Task: estimate the PBE+D3(BJ) result for MoTiSe₂S₂ (P6̄m2) (-3% biaxial strain parallel to (0001), zero out-of-plane strain).
Answer: density of states within about 0.2 eV of the Fermi level 0.289 states/eV per atom, energy relative to the unstrained cell 21.41 meV/atom and mean in-plane stress, positive in tension -6.083 GPa